{"compound": "gas-phase reaction Nb(OiPr)5 + NH3 → Nb(NH2)(OiPr)4 + iPrOH", "method": "ωB97M(2)//PBE0-D3(BJ)", "remark": "not checked against measurements; the saddle lies below the separated products; the barrier from the reactants' complex may be much higher", "one-step enthalpic barrier at 298 K, measured from the isolated reactants [kJ mol⁻¹]": 14.7}
{"compound": "gas-phase reaction RuO4 + HOSiH2OSiH2OH → RuO3(OSiH2OSiH2OH)(OH)", "system": "path: proton relay through the neighboring OH; second reactant: a molecular model of a pair of neighbouring silanols; surface modeled: silica", "method": "PW6B95-D3(BJ)//ωB97X-D3(BJ)", "remark": "not checked against measurements; the direct proton transfer may be lower", "ΔH‡ (298 K, singlet path, vs. separated reactants) [kJ mol⁻¹]": 125.2}
{"compound": "the gas-phase reaction Si5H12 + NH3 → Si(SiH3)3(NH2) + SiH4", "method": "ωB97M-V//PBE0-D3(BJ)", "remark": "not checked against measurements; the barrier from the reactants' complex may be much higher", "one-step enthalpic barrier at 298 K, measured from the isolated reactants [kJ mol⁻¹]": 162.5, "one-step free-energy barrier at T = 298 K and p = 1 bar, measured from the isolated reactants [kJ mol⁻¹]": 202, "one-step free-energy barrier at T = 500 K and p = 1 bar, measured from the isolated reactants [kJ mol⁻¹]": 228, "one-step free-energy barrier at T = 700 K and p = 1 bar, measured from the isolated reactants [kJ mol⁻¹]": 252}
{"compound": "gas-phase ligand exchange Ru(C2H5)Cp(CO)2 + BH3 → RuHCp(CO)2 + BH2CH2CH3", "method": "PW6B95-D3(BJ)//ωB97X-D3(BJ)", "remark": "not checked against measurements; part of the path wasn't followed, so the barrier may be higher", "ΔH‡ (298 K, singlet path, vs. separated reactants) [kJ mol⁻¹]": 65.4}
{"compound": "gas-phase reaction AlH2(iPr-amd) → AlH2(CH3) + CH3CH(CH3)NCNCH(CH3)CH3", "system": "iPr-amd: N,N'-diisopropylacetamidinate", "method": "rev-vdW-DF2//PBE0-D3(BJ)", "remark": "the same calculation in ωB97M-V missed its lab check on main-group barriers; the saddle lies below the separated products; a bond opens before this saddle, over an unknown barrier", "one-step enthalpy of activation, 298 K [kJ mol⁻¹]": 223.4}
{"compound": "the gas-phase reaction Sc(OEt)3 → ScH(OEt)2 + MeCHO", "method": "ωB97M(2)//PBE0-D3(BJ)", "remark": "not checked against measurements; the saddle lies below the separated products", "Δ‡H at 298 K (one step) [kJ mol⁻¹]": 147.9}
{"compound": "gas-phase reaction Zn(NEtMe)2 → ZnH(NEtMe) + MeN=CHMe", "method": "CCSD(T)//PBE0-D3(BJ)", "remark": "not checked against measurements", "Δ‡H at 298 K (one step) [kJ mol⁻¹]": 166.9}
{"compound": "gas-phase reaction Al(C2H5)2(acac) → AlH(C2H5)(acac) + C2H4", "system": "acac: acetylacetonate", "method": "ωB97M-V//PBE0-D3(BJ)", "remark": "this method missed its lab check on main-group barriers", "one-step enthalpy of activation, 298 K [kJ mol⁻¹]": 224.5}
{"compound": "gas-phase reaction ZrEt4 + NH3 → ZrEt3(NH2) + C2H6", "method": "ωB97M(2)//PBE0-D3(BJ)", "remark": "not checked against measurements; the barrier from the reactants' complex may be much higher", "one-step enthalpic barrier at 298 K, measured from the isolated reactants [kJ mol⁻¹]": 14.9}
{"compound": "gas-phase reaction Si(NEtMe)4 → Si(NHMe)(NEtMe)3 + C2H4", "method": "PBE0-D3(BJ)", "remark": "not checked against measurements", "Δ‡H at 298 K (one step) [kJ mol⁻¹]": 282.3, "Δ‡S (one step, 298 K, 1 bar) [J/(mol K)]": -8}
{"compound": "gas-phase reaction Si(NMe2)3(NiPr2) → SiH(NMe2)3 + iPrN=CMe2", "method": "r2SCAN-D4//PBE0-D3(BJ)", "remark": "not checked against measurements", "Δ‡H at 298 K (one step) [kJ mol⁻¹]": 288.0}
{"compound": "gas-phase reaction HfCl4 + cyclo[NHSiH2NHSiH2] → Hf(cyclo[NSiH2NHSiH2])Cl3 + HCl", "system": "second reactant: a molecular model of a silazane ring of two Si; surface modeled: silicon nitride", "method": "PW6B95-D3(BJ)//ωB97X-D3(BJ)", "remark": "not checked against measurements; the saddle lies below the separated products; a structure keeps a stray imaginary mode", "ΔH‡ (298 K, singlet path, vs. separated reactants) [kJ mol⁻¹]": 43.9}